DFT results

Crystal; Space group; System; Method; Remark; Result
(0001) face of beta-Si3N4 carrying 6.0 NH2 sites and 6.0 NH sites per nm²; -; "band of the C-C stretch of CH2 bonded to C and Si (mixed with the rock of CH3 bonded to C; C-C stretch of CH3 bonded to C; the lower in wavenumber of 2 such; one mode per cell) at the reacting site after the step N-H* + Si(nPr)Cl3 → N-Si(nPr)Cl2* + HCl, 1.5 nm² cell"; rev-vdW-DF2; "such values missed their lab check in r2SCAN+rVV10; the product may have lower forms"; vibrational frequency in the harmonic approximation 883 1/cm
clean germanium (100) surface with p(2×2) dimer buckling; -; band of the Ge-Cl stretch of Cl bonded to Ge (one mode per cell) at the reacting site before the step MoO2Cl* → MoO2* + Cl* (earlier: MoO2Cl2 dissociates at its bond to Cl), 1.3 nm² cell; DFT (PBEsol); -; vibrational frequency in the harmonic approximation 367 1/cm
amorphous SiO2 with 4.1 OH per nm²; -; band of the O-H stretch of OH bonded to Si (one mode per cell) at the reacting site after the step (O)2Hf(NEtMe)2* + H2O → (O)2Hf(NEtMe)(OH)* + HNEtMe (earlier: Hf(NEtMe)4 binds at O-H and loses NEtMe as HNEtMe, then the grafted group loses NEtMe as HNEtMe to another O-H), 1.5 nm² cell; r2SCAN+rVV10; "such values missed their lab check in r2SCAN+rVV10; one small patch, and a learned potential made the glass; the product may have lower forms"; "vibrational frequency in the harmonic approximation 3809 1/cm; anharmonic wavenumber ν̃_anh (Morse approximation) 3626 1/cm; harmonic wavenumber after deuteration (H → D) 2772 1/cm"
monoclinic HfO2; P21/c; C on O's site next to La on Hf's site, charge 0, at a 4-fold site of O, C1 symmetry, local vibrational mode: the 2nd highest of 2, an asymmetric Hf-C-Hf stretch; PBEsol at r2SCAN's lattice; "its lab check passed, but had no case like this; may lie within the host's longitudinal optical band"; vibrational frequency in the harmonic approximation 813 1/cm
α-GaN; -; (Be_i + P_N) complex, charge +2, Cs symmetry, local vibrational mode: the highest of 6; DFT (r2SCAN); -; vibrational frequency in the harmonic approximation 792 1/cm
otherwise H-covered Si(110); -; band of the Si-H stretch of SiH bonded to three Si (one mode per cell) at the reacting site after the step Cl* + H* → HCl(g) (at two top atoms that face each other across a trough (Ge-Cl and Ge-H)), 1.3 nm² cell; r2SCAN+rVV10; the product may have lower forms; "vibrational frequency in the harmonic approximation 2146 1/cm; anharmonic wavenumber ν̃_anh (Morse approximation) 2066 1/cm; harmonic wavenumber after deuteration (H → D) 1543 1/cm"
hydroxylated α-Al2O3(0001) surface with 15.3 bridging OH groups per nm²; -; "band of the O-H stretch of hydrogen-bonded OH bonded to two Al and Zn (the lower in wavenumber of 2 such; one mode per cell) at the reacting site after the step O-SiMe3* + ZnEt2 → O-ZnEt* + SiMe3Et (earlier: SiMe3(NMe2) binds at O-H and loses NMe2 as HNMe2), 1.4 nm² cell"; rev-vdW-DF2; "such values missed their lab check in r2SCAN+rVV10; the product may have lower forms"; vibrational frequency in the harmonic approximation 3366 1/cm
bare Mo(110); -; "band of the twist of CH2 bonded to C and Ru (mixed with the rock of CH2 bonded to C and Ru; the lower in wavenumber of 2 such; one mode per cell) at the reacting site after the step Ru(dmbd)(CO)3 → Ru(dmbd)(CO)2* + CO* (dmbd = 2,3-dimethylbutadiene), 1.1 nm² cell"; DFT (PBEsol); "such values missed their lab check in r2SCAN+rVV10; the product may have lower forms"; vibrational frequency in the harmonic approximation 728 1/cm